Calculated properties

crystal	space group	system	method	remark	result
WNbC2	Amm2	on the lattice of WMoC2	MS-PBEl	-	density of states within about 0.2 eV of the Fermi level 0.566 states/eV per atom
trigonal SnWSSe₃	P3m1, trigonal	-	PBEsol	-	density of states within about 0.2 eV of the Fermi level 0.179 states/eV per atom
trigonal NbMoSe₃Te	P3m1, trigonal	-	r2SCAN+rVV10+SOC	doubtful: a missing or small moment may come from starting with too little spin, or none	density of states within about 0.2 eV of the Fermi level 0.532 states/eV per atom; largest spin moment on one atom 0.059 μB; largest orbital moment on one atom, in size 0.001 μB
trigonal TaW₄Mo	P3̄m1, trigonal	-	rMS-RPBEl	-	density of states within about 0.2 eV of the Fermi level 0.373 states/eV per atom
hexagonal Sc₂PBi	P6₃/mmc, hexagonal	biaxially strained by +1.5% in the (112̄0) plane	optB88-vdW	-	density of states within about 0.2 eV of the Fermi level 0.623 states/eV per atom; energy relative to the unstrained cell 2.359 meV/atom; mean in-plane stress, positive in tension 1.098 GPa
hexagonal SrMg₅	P6/mmm, hexagonal	using the SrIn₅ cell parameters	HSE06	-	density of states within about 0.2 eV of the Fermi level 0.459 states/eV per atom
orthorhombic Zr₂N	Pnnm, orthorhombic	-	LAK	-	density of states within about 0.2 eV of the Fermi level 0.424 states/eV per atom; energy relative to the P42/mnm structure -0.01 meV/atom
rhombohedral Sn₃Te₄	R3̄m, rhombohedral	-	r2SCAN+SOC	-	density of states within about 0.2 eV of the Fermi level 0.499 states/eV per atom
tetragonal GdGaAl₃	I4mm, tetragonal	-	r2SCAN	-	density of states within about 0.2 eV of the Fermi level 0.483 states/eV per atom; spin polarisation near the Fermi level -4.35 %; largest spin moment on one atom 7.191 μB
RuCoNiAl3	P4mm	+2% biaxial strain in the (001) plane	PBEsol	-	density of states within about 0.2 eV of the Fermi level 0.418 states/eV per atom; Drude plasma energy (mean over directions) 3.981 eV; Drude plasma energy (in the basal plane) 4.256 eV; Drude plasma energy (along c) 3.364 eV; resistivity times mean free path, ρλ (mean over directions) 16.11 10⁻¹⁶ Ω m²; resistivity times mean free path, ρλ (in the basal plane) 13.39 10⁻¹⁶ Ω m²
cubic Rb₂NaCaF₆	Fm3̄m, cubic	under 6 GPa	vdW-DF2	-	density of states within about 0.2 eV of the Fermi level 1.928 states/eV per atom
Zr2SSeTe2	P3m1	on the lattice of Mo2SSeTe2	PBEsol	-	density of states within about 0.2 eV of the Fermi level 0.821 states/eV per atom
InVSe2	P-6m2	+1.5% shear strain between [0001] and [1-100]	OFR2	-	density of states within about 0.2 eV of the Fermi level 0.545 states/eV per atom; mean Fermi velocity 3.468 10⁵ m/s; energy relative to the unstrained cell 0.201 meV/atom; shear stress 0.187 GPa
tetragonal Ca₂AuAl₇	P4mm, tetragonal	-	LDA (VWN)	-	density of states within about 0.2 eV of the Fermi level 0.241 states/eV per atom
VH	Cccm	on the lattice of TaH	SCAN	-	density of states within about 0.2 eV of the Fermi level 0.397 states/eV per atom; mean Fermi velocity 3.539 10⁵ m/s
BaMgAuGa2	Imm2	-	LDA	-	density of states within about 0.2 eV of the Fermi level 0.485 states/eV per atom
cubic CaAlF₆	Fm3̄m, cubic	-	HSEsol	-	density of states within about 0.2 eV of the Fermi level 1.168 states/eV per atom
orthorhombic Ti₄CoPd	Cmmm, orthorhombic	-	PBEsol	-	density of states within about 0.2 eV of the Fermi level 0.772 states/eV per atom; shear modulus (Hill average) 65.53 GPa; Young's modulus (Hill average) 172.8 GPa; Poisson's ratio (Hill average) 0.319; longitudinal speed of sound in a polycrystal 6.053 km/s; transverse speed of sound in a polycrystal 3.122 km/s
Au2In3Sb	P-4m2	-	r2SCAN-L	-	density of states within about 0.2 eV of the Fermi level 0.399 states/eV per atom
trigonal Sc₂AgGa₃	P3m1, trigonal	-	HISS	-	density of states within about 0.2 eV of the Fermi level 0.194 states/eV per atom
hexagonal LaAu₅	P6/mmm, hexagonal	-	LDA	-	density of states within about 0.2 eV of the Fermi level 0.522 states/eV per atom
orthorhombic W₄C₃	Cmmm, orthorhombic	-	r2SCAN+SOC	-	density of states within about 0.2 eV of the Fermi level 0.335 states/eV per atom
orthorhombic HfSn₂	Cmcm, orthorhombic	-	PBEsol	-	density of states within about 0.2 eV of the Fermi level 0.376 states/eV per atom
Cu2In	Cmcm	-	optB88-vdW	-	density of states within about 0.2 eV of the Fermi level 0.279 states/eV per atom